HSE06 on r2SCAN geometries gives a Zn atom (neighbours O at 1.88, 1.89, 1.97 and 2.13 Å; nearest metal Ga at 2.92 Å; 4.53 Å from the defect) at an O vacancy (charge +1; the missing O was bonded to 1 Ga and 2 Zn; nearest metals Zn at 1.8 Å, Ga at 1.8 Å, Zn at 2.3 Å, Zn at 2.6 Å and Zn at 3.2 Å) in am-InGaZnO4 (remark: not checked against measurements; a learned potential made the glass; it may ionize in a larger cell; the isotropic part lacks core polarization; this form is never the stable one in HSE06) a ⁶⁷Zn Fermi contact coupling constant of 14.7 MHz, a smallest-magnitude principal component of the zinc-67 hyperfine interaction of 14.0 MHz, an intermediate-magnitude principal value of the ⁶⁷Zn hyperfine tensor of 14.2 MHz and a ⁶⁷Zn hyperfine principal value (largest in magnitude) of 15.8 MHz.
HSE06 on r2SCAN geometries gives a Zn atom (neighbours O at 1.94, 1.97, 1.99 and 2.16 Å; H at 1.77 Å; nearest metal Zn at 2.69 Å; 1.77 Å from the defect) at interstitial H (charge 0; as H on metal; nearest metals Zn at 1.8 Å, Zn at 1.8 Å, Zn at 2.6 Å, Zn at 2.7 Å and Zn at 3.1 Å) in Ga-Zn-O in the amorphous phase (Ga:Zn at. ratio 1:5) (remark: a learned potential made the glass; the structure isn't a minimum in HSE06; the isotropic part lacks core polarization; this form is never the stable one in HSE06) a ⁶⁷Zn Fermi contact coupling constant of -61.1 MHz, a smallest-magnitude principal component of the zinc-67 hyperfine interaction of -44.7 MHz, an intermediate-magnitude principal value of the ⁶⁷Zn hyperfine tensor of -66.2 MHz and a ⁶⁷Zn hyperfine principal value (largest in magnitude) of -72.6 MHz.